Within LAK + Boltzmann transport, Al-terminated L12 Al3Sc(100) with a flat, clean surface (1×1 lateral periodicity) (remark: the same calculation in r2SCAN missed its lab check on pure metals) is found to have a diffuseness 1 - p of electron scattering (share of drift momentum lost, 0 if specular) of 0.013, an added resistivity times thickness per surface of a thick film of 0.35 μΩ cm nm, a diffuseness 1 - p of electron scattering (share of drift momentum lost, 0 if specular) (before relaxation) of 0.019 and an added resistivity times thickness per surface of a thick film (if it were fully diffuse) of 26.88 μΩ cm nm.
t-HfO2:Gd (P42/nmc) with 6.25% Gd on the cation sublattice and 1.56% charge-compensating V_O on the O sublattice (coherent with the (111) plane of the polar phase at 0% biaxial strain, in its own most stable orientation, one SQS supercell (Hf30Gd2O63)) was studied in r2SCAN+rVV10 (remark: the tetragonal cell is distorted, and is tetragonal only on average), where its mean Bader charge of Gd equals 2.22 e, its mean Bader charge of Hf equals 2.73 e and its mean Bader charge of O equals -1.37 e.
the reaction TiF4* → TiF3* + F* on Si-terminated C54-TiSi2(111) precovered with 8.8 Si per nm² (1.36 nm² cell) was studied in RPBE//rev-vdW-DF2 (remark: this method puts whole depositions too far uphill), where its reaction energy (each species adsorbed separately) equals 0.20 eV.
Within r2SCAN+rVV10, the etch step *GaCl2 + *O + HCl(g) → *GaCl2-Cl + *O-H (HCl splitting its H-Cl bond; once the site has reacted with 2 HCl) on bare amorphous InGaZnO4 (1.16 nm² cell) (remark: one patch of a glass that a learned potential made) is found to have a zero-point correction to the adsorption energy before reaction of 0.05 eV.
A surface O atom (bonded to 2 Zr, and to Cl of the adsorbate; 0.1 Å above the adsorbate-free surface's top heavy atom) beside reacted Cl2 (split into Cl (on O) and Cl (on Zr)) on bare monoclinic ZrO2(-111) (coverage 0.75 per nm²) was studied in PBEsol ΔSCF on r2SCAN+rVV10 geometries (remark: its lab check passed, but had no case like this; other products may be lower; less sure, as electrons probably drifted into a level that the hole pulls down), where its core-level O 1s binding energy (from the vacuum level of the adsorbate-free surface, calibrated to one measured line) equals 537.38 eV and its core-level O 1s binding-energy shift (relative to the substrate's own line) equals 2.04 eV.
near-interface V_N in a SiO2/Si3N4 stack (3.1 Å from interface 1 in a-Si3N4, coordinated by 3 Si) was studied in HISS (remark: one site in one model; shallow levels aren't counted), where its stable charge with the Fermi level at the VBM of amorphous Si3N4 equals 3 e and its stable charge with the Fermi level at the CBM of amorphous Si3N4 equals -4 e.
Mo on Ru's site in amorphous Ru50Ta50 (mean over sites) was studied in r2SCAN meta-GGA (remark: not checked against measurements; a learned potential made the glass; only 2 sites gave a value; sites were chosen for an easy hop of the host's atom), where its binding energy to a neighbouring Ru vacancy (positive if they attract) equals -0.11 eV and its barrier to hop into a neighbouring Ru vacancy equals 0.46 eV.
Within optB88-vdW//r2SCAN+rVV10, a full inhibitor layer of HCOOH (bound by HCOOH + NH2* → CHO2* + NH3) on amorphous Si3N4 with 4.3 NH2 and 4.3 NH per nm² (1.16 nm² cell, 4.3 molecules per nm²) (remark: r2SCAN+rVV10 missed its lab check on layers' densities and losses; one patch of a glass that a learned potential made; the slab has a lower form) is found to have a mean reaction energy per molecule of -0.50 eV and a reaction energy of putting back the most weakly held molecule of -0.40 eV.
the aqueous conversion of [TiO(H3SiO4)2(H2O)3] (distorted octahedral, singlet, ligand bound by 2 O, protonated at O ×6) to [Ti(H3SiO4)2(OH)2] (tetrahedral, singlet, ligand bound by 2 O, protonated at O ×6) (balanced by liquid water; ligand, in any protonation state: silicate) was studied in LC-ωPBE-D3(BJ)/SMD//B3LYP-D4 with no outer waters (remark: not checked against measurements), where its standard Gibbs energy change at 25 °C equals -21.7 kJ/mol.
O-deficient site (V_O) with added Cl close to the a-Al2O3/a-InGaZnO4 interface (0.4 Å into the a-Al2O3 from interface 2) was studied in HISS (remark: one site in one model; shallow levels aren't counted), where its stable charge across the gap of amorphous InGaZnO4 equals 1 e.
gaseous SnCl3(StBu) (name: (tert-butanethiolato)trichlorotin) was studied in PBE0-D3(BJ)//ωB97X-D3(BJ) (remark: not checked against measurements), where its vertical ionization energy equals 9.38 eV, its adiabatic ionization energy equals 8.95 eV, its vertical electron affinity equals 0.92 eV, its adiabatic electron affinity equals 2.07 eV and its anion vertical detachment energy equals 3.29 eV.
Within ωB97M-V/SMD//B3LYP-D4, the third intermediate in the aqueous cleavage of the Si-N bond of Si(OSiH3)(NH2)2-NHSiH3 (a cluster model of silicon oxynitride) by acid hydrolysis with H3O⁺ (3 further explicit waters, etchant at 1 mol/L, associative path; at this point: adduct) is found to have a Si-N Wiberg bond order (bond to the leaving group) of 0.79, an intrinsic atomic orbital charge on the central Si of 1.79 e and an intrinsic atomic orbital charge on the leaving N of -1.18 e.
Within harmonic transition-state theory on rev-vdW-DF2, the reaction Ru(hfac)(CO)* → Ru(hfac)* + CO* on Ru(0001) (hfac: hexafluoroacetylacetonate) (remark: this method missed its lab check on barriers) is found to have a log10 of the forward rate constant in s⁻¹ (200 °C) of 8.6, a log10 of the forward rate constant in s⁻¹ (300 °C) of 9.3, a log10 of the forward rate constant in s⁻¹ (400 °C) of 9.7 and a log10 of the backward rate constant in s⁻¹ (300 °C, per site at unit coverages) of 10.1.
Within LDA on r2SCAN+rVV10 geometries, a free-standing (001) slab of polar orthorhombic (Pca21) Hf0.5Zr0.5O2 with 6 cation layers (polar axis c, Hf and Zr in alternate planes, with 2 × (OH⁻ added on the positive face and H⁺ added on the negative face) per 26 Å² cell, faces named by its polarization as cut) (remark: not checked against measurements; the film left that phase as it relaxed, and what it became depends on the search) is found to have an excess energy per surface area (mean of both faces, relative to the crystal and free H2O at 0 K) of 0.212 J/m² and an energy relative to the bulk monoclinic (P21/c) phase and free H2O at 0 K of 102.1 meV per cation.
cyclo[CH(SiCl)CHCHCHCH]* dissociation to (Cp)* and SiCl* over the Si-terminated hexagonal MoSi2(10-11) surface was studied in optB88-vdW//rev-vdW-DF2 (remark: the same calculation in rev-vdW-DF2 missed its lab check), where its activation barrier from the adsorbed reactant equals 1.01 eV.
Within r2SCAN+rVV10, a surface Ir atom (bonded to 9 Ir, and to Sn of the adsorbate; level with the adsorbate-free surface's top heavy atom; one of 2 alike) beside intact adsorbed Sn(NMe2)4 on bare Ir(111) surface (adsorbed at a surface density of 0.98 × 10¹⁴ per cm²) (remark: partly dissociated, with a bond stretched by over 18%; at best metastable, as a reacted form is lower) is found to have a shortest bond length Ir-Ir of 2.69 Å, a longest bond length Ir-Ir of 2.76 Å and a bond length Ir-Sn (to the adsorbate) of 2.77 Å.
Within r2SCAN with HSE06 band edges, an arsenic-on-magnesium substitution (As_Mg) in rutile MgF2 (P42/mnm, No. 136) (dopant-favourable growth limit, (Δμ_As, Δμ_Mg) = (0, -5.46) eV with respect to the elements) (remark: an unsure finite-size correction; not checked against measurements) is found to have a formation energy with Fermi level at valence band top (charge -3) of 27.64 eV, a formation energy with Fermi level at valence band top (charge -4) of 37.27 eV and a formation energy with Fermi level at valence band top (charge -5) of 47.16 eV.
the aqueous cleavage of the Si-O bond of Si(OSiH3)(CH3)2-OSiH3 (a cluster model of a low-k organosilicate) by water (3 further explicit waters, in pure water, associative path) was studied in LC-ωPBE-D3(BJ)/SMD//B3LYP-D4 (remark: this method missed its lab check), where its Gibbs energy barrier at 25 °C (largest rise from the reactants or any minimum reached first) equals 131.1 kJ/mol and its log10 of the Eyring rate per bond in s⁻¹ (25 °C, in pure water) equals -10.2.
Within RPBE, atomic Cl/Al(111), clean surface (adsorbate surface density 0.91 × 10¹⁸ m⁻²) is found to have a shortest bond from adsorbate Cl to surface Al of 2.21 Å.
the beryllium–thallium neutral-atom pair in isolation (for the lowest-energy unrestricted determinant found) was studied in scalar-relativistic r2SCAN, where its expectation value of S² (0.45 Å apart) equals 0.76, its expectation value of S² (0.5 Å apart) equals 0.76, its expectation value of S² (0.6 Å apart) equals 0.76, its expectation value of S² (0.7 Å apart) equals 3.76, its expectation value of S² (0.8 Å apart) equals 3.76 and its expectation value of S² (0.9 Å apart) equals 3.76.
Within RPBE, a single Au adatom on Au(111) under 3% of biaxial compression (remark: the same calculation in r2SCAN+rVV10 missed its lab check on metal adatoms) is found to have an adsorption energy from the free atom (negative if bound) of -1.881 eV.
the gas-phase dissociation ZrCp(NH2)⁻ → ZrCp + NH2⁻ was studied in ωB97M-V//ωB97X-D3(BJ) (remark: not checked against measurements; a ground state's spin is unsure), where its dissociation energy at 0 K equals 4.15 eV.
A surface W atom (bonded to 10 W, and to Mo and Cl of the adsorbate; 0.1 Å above the adsorbate-free surface's top heavy atom; one of 4 alike) beside the adsorbed product of the step MoCl4* → MoCl3* + Cl* (earlier: MoCl5 dissociates at its bond to Cl) on bare W(110) surface (adsorbed at a surface density of 0.88 × 10¹⁴ per cm²) was studied in PBEsol ΔSCF on r2SCAN+rVV10 geometries (remark: its lab check passed, but had no case like this; the product may have lower forms), where its core-level W 4f7/2 binding energy (from the Fermi level, calibrated to one measured line) equals 31.34 eV and its core-level W 4f7/2 binding-energy shift (relative to the substrate's own line) equals -0.05 eV.
Within PBEsol (partly with r2SCAN force constants) + T-matrix and Boltzmann transport, Sb on Si's site in 4H-SiC (P63mc) (4H polytype, hexagonal (h) Si site, charge +1, no free-carrier scattering, averaged over directions) (remark: the same calculation in r2SCAN missed its lab check on dopants that give free carriers; the defect's scattering is probably a little low; from a small supercell, whose images affect the defect strongly) is found to have a threshold defect concentration (lowering the lattice thermal conductivity at 300 K by 10%) of 1.2e+18 cm⁻³ and a threshold defect concentration (lowering the lattice thermal conductivity at 300 K by 50%) of 4e+19 cm⁻³.
The band of the bend of OH bonded to Si (mixed with the rock of CH3 bonded to N; 2 modes per cell) at the reacting site after the step O-H* + O-Hf(C5H5)(NMe2)2* → (O)2Hf(C5H5)(NMe2)* + HNMe2 (earlier: HfCp(NMe2)3 binds at O-H and loses NMe2 as HNMe2) on OH-terminated amorphous SiO2 (4.1 OH nm⁻²) (cell covering 1.5 square nanometres) was studied in r2SCAN+rVV10 (remark: such values missed their lab check in r2SCAN+rVV10; one small patch, and a learned potential made the glass; the product may have lower forms), where its harmonic wavenumber of the band's lowest mode equals 1137 cm-1, its harmonic wavenumber of the band's highest mode equals 1164 cm-1, its harmonic wavenumber (as seen by a field normal to the surface) equals 1140 cm-1 and its harmonic wavenumber (as seen by a field parallel to the surface) equals 1148 cm-1.
Within rev-vdW-DF2, CO adsorbed on Si-terminated Mo3Si(110) (remark: this method missed its lab check) is found to have an adsorption energy (negative if bound) of -1.69 eV and a formation energy (against CH4(g), H2O(g) and H2(g)) of 1.07 eV.
Within r2SCAN+rVV10, wurtzite AlN with Li on 16.7% of the cation sites and P on 16.7% of the cation sites (stress-free, one quasi-random Al32Li8P8N48 cell) (remark: this method missed its lab check) is found to have an electromechanical coupling kt² of 9.7 %.
Within DFT (PBEsol), migration of the Pt_Mo–V_Mo pair in body-centered cubic Mo (path: the lowest for long-range travel) (remark: a rival form or path lies close; this method missed its lab check) is found to have a migration barrier at a hydrostatic volume change of -1.5% of 1.347 eV, a migration barrier at a hydrostatic volume change of +1.5% of 1.333 eV, a migration barrier at -2% biaxial strain in the (110) plane in the most favourable orientation of 1.295 eV, a migration barrier at +2% biaxial strain in the (110) plane in the most favourable orientation of 1.209 eV, a migration barrier at -1% strain under uniaxial stress along [100] in the most favourable orientation of 1.311 eV and a migration barrier at +1% strain under uniaxial stress along [100] in the most favourable orientation of 1.286 eV.
Within r2SCAN-D4//ωB97X-D3(BJ), the gas-phase dissociative ionization e⁻ + Hf(OEt)2 → Hf(OEt) + OEt⁺ (rearranged) + 2 e⁻ (remark: not checked against measurements) is found to have a thermochemical threshold energy at 0 K of 11.28 eV.
The reaction Ba* + F* + Hacac(g) → Ba(acac)* + HF(g) at a top Ba atom (originally bonded to 7 F) on BaF2(111) surface (simulation cell with a 1.48 nm² cross-section parallel to the surface) was studied in r2SCAN+rVV10 (remark: not checked against measurements), where its reaction energy of the ligand's uptake equals 0.26 eV.
The reaction CH3* + H* → CH4(g) (recombinative desorption) at neighbouring atoms of two dimers in one row (Ge-CH3 and Ge-H) on hydrogen-passivated (2×1) reconstruction of the silicon (001) surface, outside the reaction site (cell cross-section 2.36 nm² parallel to the surface) was studied in HSE06-D3(BJ)//r2SCAN+rVV10 (remark: r2SCAN+rVV10 missed its lab check on barriers; a state with two lone dangling bonds may have a lower, spin-polarized form), where its activation barrier (from the start of the path) equals 2.60 eV and its reverse barrier (from the adsorbed products) equals 1.36 eV.
Within r2SCAN meta-GGA, the Σ5 (001) twist grain boundary in rock-salt TiN (remark: not checked against measurements; the cut leaves faces that lie above the crystal's plain ones) is found to have a work of separation of 1.40 J/m².